First-principles data

Q: What does DFT-r2SCAN give for a Li_In center in corundum-type In2O3 (dopant: Li, 3.57%)?
A: The lattice constant a is 5.505 Å, the lattice constant c is 14.54 Å, the mean distance from the doped site to its 6 nearest neighbours is 2.266 Å and the change in volume per atom is -0.279 %.

Q: What does DFT-r2SCAN give for orthorhombic CaAg2Sn2 (Fmmm, #69)?
A: The lattice constant a is 6.399 Å, the lattice constant b is 6.436 Å, the lattice constant c is 11.91 Å, the density is 6.678 g/cm³, the mean distance to the nearest neighbour is 2.913 Å and the mean distance from Sn to its 5 nearest neighbours is 2.772 Å.

Task: estimate the DFT-HSE06 result for cubic LaCrF6 (Fm-3m, #225).
Answer: lattice constant a 8.468 Å

Task: estimate the DFT-r2SCAN result for tetragonal FeCoNi4S8 (I-4m2, #119).
Answer: lattice constant a 6.597 Å and lattice constant c 9.329 Å

Q: What does DFT-r2SCAN give for BaLaCuS3 (P21/m)?
A: The lattice constant a is 8.850 Å, the lattice constant b is 4.120 Å, the lattice constant c is 8.897 Å, the density is 4.568 g/cm³, the mean distance to the nearest neighbour is 2.656 Å and the β of the conventional cell is 102.3 °.

Task: estimate the DFT-r2SCAN result for a Ni_Pd center in cubic HfPdCuIn (F-43m, #216) (1 of 8 replaced).
Answer: lattice constant a 6.436 Å, mean distance from the doped site to its 8 nearest neighbours 2.726 Å and change in volume per atom -0.973 %

Task: estimate the DFT-r2SCAN result for a Ge_Al center in orthorhombic AlB2P3 (Pmm2, #25) (1 of 8 replaced).
Answer: lattice constant a 3.383 Å, lattice constant b 10.43 Å, lattice constant c 4.890 Å, mean distance from the doped site to its 4 nearest neighbours 2.280 Å and change in volume per atom -0.447 %

Task: estimate the DFT-r2SCAN result for a Co_Rh center in monoclinic Sr2Rh2Ga3 (C2/m, #12) (1 of 8 replaced) (remark: doubtful: the cells may differ in a second way, such as a distortion that only some of them made, so their differences needn't come from the stated change).
Answer: lattice constant a 11.12 Å, lattice constant b 3.958 Å and lattice constant c 7.659 Å

Q: What does DFT-r2SCAN give for a Ta_Nb center (site 2 of 4) in trigonal Nb4MoCN4 (P3m1, #156) (1 of 16 replaced)?
A: The lattice constant a is 2.945 Å, the lattice constant c is 14.35 Å, the mean distance from the doped site to its 6 nearest neighbours is 2.211 Å and the change in volume per atom is -0.030 %.

Q: What does r2SCAN+D3(BJ) give for a P_S center (site 2 of 2) in trigonal In5GaSe4S2 (P3m1, #156) (1 of 6 replaced)?
A: The lattice constant a is 3.946 Å, the lattice constant c is 24.56 Å, the mean distance from the doped site to its 3 nearest neighbours is 2.509 Å and the change in volume per atom is -0.035 %.

Q: What does DFT-HSE06 give for Ga substituting for In (site 1 of 2) in CuZn3InS5 (P1) (1 in 4)?
A: The lattice constant a is 6.326 Å, the lattice constant b is 6.675 Å, the lattice constant c is 10.20 Å, the mean distance from the doped site to its 4 nearest neighbours is 2.308 Å and the change in volume per atom is -1.210 %.

Q: What does DFT-r2SCAN give for Be3ZnTe4 (P-43m)?
A: The lattice constant a is 5.775 Å.